DFT results

When V<sub>2</sub>Mn<sub>3</sub>Si (Cmmm) is calculated with r²SCAN, the shear modulus is 84.7 GPa, the Young's modulus is 200 GPa, the Poisson ratio is 0.18, the density is 6.15 g/cm³, the hydrostatic bulk modulus is 103 GPa and the universal anisotropy index is 0.69.
When Y<sub>2</sub>FeIr<sub>3</sub> (R-3m) is calculated with r²SCAN, the shear modulus is 73.6 GPa, the Young's modulus is 194 GPa, the Poisson ratio is 0.32, the density is 12.8 g/cm³, the hydrostatic bulk modulus is 178 GPa and the universal anisotropy index is 0.51.
When Zr<sub>5</sub>CuPb<sub>3</sub> (P6<sub>3</sub>/mcm) is calculated with r²SCAN, the shear modulus is 66.0 GPa, the Young's modulus is 165 GPa, the Poisson ratio is 0.25, the density is 9.64 g/cm³, the hydrostatic bulk modulus is 109 GPa and the universal anisotropy index is 0.04.
When ordered Ta<sub>0.5</sub>Nb<sub>0.5</sub>W<sub>2</sub> (P-3m1) is calculated with r²SCAN, the shear modulus is 110 GPa, the Young's modulus is 291 GPa, the Poisson ratio is 0.32, the density is 17 g/cm³, the hydrostatic bulk modulus is 274 GPa and the universal anisotropy index is 0.16.
We ran r²SCAN+rVV10 on C<sub>6</sub>H<sub>12</sub>N<sub>6</sub>O<sub>10</sub>Zn (P-1) and found that its shear modulus is 13.3 GPa, its Young's modulus is 33.9 GPa, its Poisson ratio is 0.28, its density is 2.07 g/cm³, its hydrostatic bulk modulus is 20.0 GPa and its universal anisotropy index is 3.7.
We ran r²SCAN on mullite-type Al<sub>8</sub>O<sub>5</sub>(BO<sub>4</sub>)(BO<sub>3</sub>)<sub>3</sub> and found that its shear modulus is 94.4 GPa, its Young's modulus is 236 GPa, its Poisson ratio is 0.25, its density is 2.96 g/cm³, its hydrostatic bulk modulus is 155 GPa and its universal anisotropy index is 0.37.
When tau1-Fe<sub>3</sub>Al<sub>3</sub>Si<sub>2</sub> is calculated with r²SCAN, the shear modulus is 94.1 GPa, the Young's modulus is 233 GPa, the Poisson ratio is 0.24, the density is 5.07 g/cm³, the hydrostatic bulk modulus is 148 GPa and the universal anisotropy index is 0.39.
We ran r²SCAN on Sr<sub>2</sub>Zn<sub>3</sub>Ga<sub>2</sub> (C2/m) and found that its shear modulus is 22.0 GPa, its Young's modulus is 56.3 GPa, its Poisson ratio is 0.28, its density is 5.02 g/cm³, its hydrostatic bulk modulus is 41.8 GPa and its universal anisotropy index is 2.4.